Simulation summary

compound & space group & system & method & remark & result & expt. \\
\hline
GaRh2Ti & I4/mmm, no. 139 & - & HSE06 & - & lowest optical-branch frequency at the BZ center (negative for an imaginary mode) 145.2 cm⁻¹ & - \\
VIrRh & P63/mmc & - & r²SCAN & - & lowest optical-branch frequency at the BZ center (negative for an imaginary mode) 112.8 cm⁻¹ & - \\
tetragonal zircon BiVO4 & I41/amd & +1.6% uniaxial strain along [100], other dimensions held & PBE0 & - & lowest optical-branch frequency at the BZ center (negative for an imaginary mode) -32.73 cm⁻¹ & - \\
Sc4TiN4 & I4/m & - & MACE-MPA-0 (machine-learned potential) & - & lowest optical-branch frequency at the BZ center (negative for an imaginary mode) 204.6 cm⁻¹ & - \\
rhombohedral barium bismuthate & - & - & optB88-vdW & - & lowest optical-branch frequency at the BZ center (negative for an imaginary mode) 24.17 cm⁻¹ & - \\
Al5Bi2As2Sb & R3m & - & PBEsol & - & lowest optical-branch frequency at the BZ center (negative for an imaginary mode) 27.46 cm⁻¹ & - \\
SiV5 & R-3m, no. 166 & lattice fixed to that of Ti5Si & HISS & doubtful: a control may not isolate what it is meant to, or may not be quite as described & lowest optical-branch frequency at the BZ center (negative for an imaginary mode) -170.9 cm⁻¹ & - \\
Sr2AgSi & Amm2 & - & MACE-MPA-0 (machine-learned potential) & doubtful: it relaxed to a cell whose proportions differ from the given one's by over 8% & lowest optical-branch frequency at the BZ center (negative for an imaginary mode) 72.70 cm⁻¹ & - \\
chalcopyrite CdSb2Sn & - & - & LDA & - & lowest optical-branch frequency at the BZ center (negative for an imaginary mode) 34.50 cm⁻¹ & - \\
Al4AsN2P & I-42m, no. 121 & - & PET-OMat-S (machine-learned potential) & - & lowest optical-branch frequency at the BZ center (negative for an imaginary mode) 179.7 cm⁻¹ & - \\
Cu3S3TaTe & R3m, no. 160 & shear strain of +1.12% between the [0001] and [1-100] directions & PBEsol & - & lowest optical-branch frequency at the BZ center (negative for an imaginary mode) 79.75 cm⁻¹ & - \\
Ca2In2S5 & P-3m1 & +1.6% biaxial strain in the (0001) plane & HSE06+D3 & - & lowest optical-branch frequency at the BZ center (negative for an imaginary mode) 27.91 cm⁻¹ & - \\
La3YO8 & Cm & on the lattice of YLu3O8 & HSE06 & - & lowest optical-branch frequency at the BZ center (negative for an imaginary mode) 59.38 cm⁻¹ & - \\
RbHS (rubidium hydrogen sulfide) & Cmcm, no. 63 & pressure: 3 GPa, input structure: Ama2 & PBEsol & - & lowest optical-branch frequency at the BZ center (negative for an imaginary mode) 55.33 cm⁻¹; average electronic part of the relative permittivity 3.405; n_∞ (orientational average) 1.845 & - \\
Ti4MoWC4 & Pm & -1.5% biaxial strain in the (001) plane & PET-MAD-S 1.6 (machine-learned potential) & - & lowest optical-branch frequency at the BZ center (negative for an imaginary mode) 116.3 cm⁻¹ & - \\
moganite (silicon dioxide) & - & (010) plane strained biaxially by +1% & PBEsol & - & lowest optical-branch frequency at the BZ center (negative for an imaginary mode) 52.92 cm⁻¹; average electronic part of the relative permittivity 2.432; n_∞ (orientational average) 1.560 & unstrained SiO2 (amorphous): electronic permittivity = 2.098 (extrapolated from visible refractive index, refractive index dispersion); unstrained SiO2 (quartz): refractive index = 1.544 (at 589 nm, single tabulated index) \\